## amorphous InGaZnO4, Zn atom (bonded to 4 O; 3.91 Å from the defect) at an O vacancy (charge +2; the missing O was bonded to 2 Ga and 1 Zn; nearest metals Zn at 1.8 Å, Ga at 2.2 Å, Ga at 2.3 Å, Zn at 2.9 Å and Zn at 3.4 Å)
r²SCAN results
remark: such values missed their lab check; a learned potential made the glass
quadrupole coupling C_Q of ⁶⁷Zn: 21.0 MHz
field-gradient asymmetry η: 0.19

## amorphous oxide with a metal composition of In:Ga:Zn = 1:1:4, Zn atom (bonded to 4 O at 1.93 to 2.25 Å), defect-free quenched configuration #2
r²SCAN results
remark: such values missed their lab check; a learned potential made the glass
quadrupole coupling C_Q of ⁶⁷Zn: 27.5 MHz
field-gradient asymmetry η: 0.32

## amorphous oxide with a metal composition of In:Ga:Zn = 4:1:1, Zn atom (with a share of the trapped electrons; neighbours O at 1.88 and 1.94 Å; nearest metal In at 2.60 Å; 4.47 Å from the defect) at interstitial H (charge -1; as a hydroxyl; nearest metals Zn at 2.5 Å, In at 2.8 Å, In at 2.8 Å, Ga at 3.0 Å and Ga at 3.1 Å)
HSE06 on r2SCAN geometries results
remark: such values missed their lab check; a learned potential made the glass; it may ionize in a larger cell; metals trap two of the electrons, and in HSE06 such forms are almost never as stable as charge +1
quadrupole coupling C_Q of ⁶⁷Zn: 48.5 MHz
field-gradient asymmetry η: 0.40

## amorphous oxide with a metal composition of In:Ga:Zn = 2:1:3, Zn atom (bonded to 5 O at 1.94 to 2.25 Å), defect-free quenched configuration #2
HSE06 on r2SCAN geometries results
remark: such values missed their lab check; a learned potential made the glass
quadrupole coupling C_Q of ⁶⁷Zn: -26.1 MHz

## amorphous oxide with a metal composition of In:Ga:Zn = 3:1:1, Zn atom (bonded to 5 O at 2.01 to 2.10 Å), defect-free quenched configuration #4
r²SCAN results
remark: such values missed their lab check; a learned potential made the glass
quadrupole coupling C_Q of ⁶⁷Zn: 8.6 MHz
field-gradient asymmetry η: 0.23

## amorphous oxide with a metal composition of In:Ga:Zn = 2:1:1, Zn atom (bonded to 4 O; 3.78 Å from the defect) at an O vacancy (charge 0; the missing O was bonded to 1 In, 1 Ga and 2 Zn; nearest metals In at 1.5 Å, Ga at 1.8 Å, Zn at 1.8 Å, Zn at 2.8 Å and Ga at 3.7 Å)
r²SCAN results
remark: such values missed their lab check; a learned potential made the glass
quadrupole coupling C_Q of ⁶⁷Zn: 12.1 MHz
field-gradient asymmetry η: 0.42

## amorphous gallium zinc oxide with an atomic Ga:Zn ratio of 1:1, Zn atom (bonded to 4 O at 1.84 to 2.18 Å), defect-free quenched configuration #1
r²SCAN results
remark: such values missed their lab check; a learned potential made the glass
quadrupole coupling C_Q of ⁶⁷Zn: 30.2 MHz
field-gradient asymmetry η: 0.74

## amorphous oxide with a metal composition of In:Ga:Zn = 1:3:2, Zn atom (bonded to 4 O; 2.73 Å from the defect) at interstitial H (charge -1; as a hydroxyl; nearest metals Ga at 2.4 Å, Zn at 2.5 Å, Zn at 2.5 Å, Zn at 2.7 Å and Ga at 2.7 Å)
r²SCAN results
remark: such values missed their lab check; a learned potential made the glass; metals trap two of the electrons, and in HSE06 such forms are almost never as stable as charge +1; includes a lasting rearrangement of the glass
quadrupole coupling C_Q of ⁶⁷Zn: -33.3 MHz
field-gradient asymmetry η: 0.32

## amorphous In-Zn oxide (In:Zn = 1:3), Zn atom (bonded to 4 O; 3.03 Å from the defect) at interstitial H (charge +1; as a hydroxyl; nearest metals Zn at 2.2 Å, Zn at 2.3 Å, In at 2.7 Å, In at 2.8 Å and Zn at 2.9 Å)
LAK on r2SCAN geometries results
remark: such values missed their lab check; a learned potential made the glass
quadrupole coupling C_Q of ⁶⁷Zn: 22.5 MHz

## amorphous indium zinc oxide with an atomic In:Zn ratio of 2:1, Zn atom (bonded to 4 O; 3.74 Å from the defect) at an O vacancy (charge 0; the missing O was bonded to 3 In; nearest metals In at 1.6 Å, In at 2.0 Å, In at 2.3 Å, In at 3.6 Å and In at 3.6 Å)
LAK on r2SCAN geometries results
remark: such values missed their lab check; a learned potential made the glass; it may ionize in a larger cell
quadrupole coupling C_Q of ⁶⁷Zn: -18.0 MHz

## amorphous indium zinc oxide with an atomic In:Zn ratio of 1:1, Zn atom (bonded to 5 O; to 4 O without the defect; 3.07 Å from the defect) at an O vacancy (charge +2; the missing O was bonded to 2 In and 2 Zn; nearest metals Zn at 2.3 Å, In at 2.5 Å, In at 2.7 Å, Zn at 3.1 Å and Zn at 3.2 Å)
HSE06 on r2SCAN geometries results
remark: such values missed their lab check; a learned potential made the glass
quadrupole coupling C_Q of ⁶⁷Zn: 13.4 MHz

## amorphous oxide with a metal composition of In:Ga:Zn = 4:2:3, Zn atom (bonded to 4 O; 3.89 Å from the defect) at an O vacancy (charge 0; the missing O was bonded to 3 In and 1 Zn; nearest metals In at 1.8 Å, Zn at 1.8 Å, In at 2.5 Å, In at 3.1 Å and Zn at 3.6 Å)
r²SCAN results
remark: such values missed their lab check; a learned potential made the glass
quadrupole coupling C_Q of ⁶⁷Zn: 33.5 MHz
field-gradient asymmetry η: 0.55

## amorphous indium zinc oxide with an atomic In:Zn ratio of 5:1, Zn atom (bonded to 5 O; 3.11 Å from the defect) at interstitial H (charge -1; as a hydroxyl; nearest metals In at 2.6 Å, In at 2.7 Å, In at 2.8 Å, In at 2.9 Å and In at 2.9 Å)
r²SCAN results
remark: such values missed their lab check; a learned potential made the glass; it may ionize in a larger cell; metals trap two of the electrons, and in HSE06 such forms are almost never as stable as charge +1; includes a lasting rearrangement of the glass
quadrupole coupling C_Q of ⁶⁷Zn: 29.3 MHz
field-gradient asymmetry η: 0.43

## amorphous oxide with a metal composition of In:Ga:Zn = 1:3:6, Zn atom (bonded to 3 O and 1 H; to 4 O without the defect; 1.84 Å from the defect) (the lower in coupling of 2 such) at an O vacancy holding one H (charge +1; as H on metal; the missing O was bonded to 1 Ga and 3 Zn; nearest metals Zn at 1.7 Å, Zn at 1.9 Å, Zn at 2.2 Å, Ga at 2.9 Å and Zn at 2.9 Å)
LAK on r2SCAN geometries results
remark: such values missed their lab check; a learned potential made the glass
quadrupole coupling C_Q of ⁶⁷Zn: -21.2 MHz

## amorphous gallium zinc oxide with an atomic Ga:Zn ratio of 1:5, Zn atom (bonded to 4 O at 1.94 to 2.15 Å), defect-free quenched configuration #1
r2SCAN with semicore states results
remark: such values missed their lab check; a learned potential made the glass
quadrupole coupling C_Q of ⁶⁷Zn: 21.8 MHz

## amorphous In-Ga-Zn oxide (In:Ga:Zn = 1:1:2), Zn atom (bonded to 4 O; 3.62 Å from the defect) at interstitial H (charge -1; as H on metal; nearest metals Zn at 1.8 Å, In at 1.9 Å, Zn at 2.9 Å, Ga at 3.0 Å and Zn at 3.2 Å)
r²SCAN results
remark: such values missed their lab check; a learned potential made the glass; usually not the lowest form at this charge
quadrupole coupling C_Q of ⁶⁷Zn: 27.2 MHz
field-gradient asymmetry η: 0.23